compound & space group & case & functional & remark & result \\
\hline
Ag2Ga2SeSTe2 & C2 & +1% biaxial strain in the (001) plane, other dimensions held & MACE-MPA-0 (machine-learned potential) & - & softest optical mode frequency at q = 0 (negative if unstable) 23.61 1/cm \\
MgAl8 & I4/mmm & - & DFT-LDA & - & atomic volume 16.3 Å³ per atom \\
Cu$_{2}$Zr$_{3}$ & I4/mmm, tetragonal & under an applied pressure of 4 GPa & DFT (PBEsol) & - & density of electronic states g(E) within roughly 0.2 eV on either side of the Fermi level 0.724 states/eV per atom \\
In$_{2}$Ni$_{9}$Sb & P$\bar{3}$m1, trigonal & - & PBEsol+SOC & - & magnetic moment 0.05 μ_B/atom \\
TiV3 & Fm-3m & - & WC & - & density of electronic states g(E) within roughly 0.2 eV on either side of the Fermi level 1.990 states/eV per atom; average band velocity magnitude at E$_{F}$ 3.229 10⁵ m/s \\
SnCu$_{4}$Pd & F$\bar{4}$3m, cubic & - & AM05+SOC & - & computed bandgap energy 0.00 eV \\
ordered ScTe$_{0.5}$Se$_{1.5}$ & P1, triclinic & -4.5% (010) biaxial strain & SOGGA & without LO-TO splitting & highest Γ-point phonon frequency 292 1/cm \\
cobalt monoboride & Cmcm, orthorhombic & sheared by +1.12% between the [010] and [100] axes & DFT (r2SCAN) & - & softest optical mode frequency at q = 0 (negative if unstable) 193.1 1/cm \\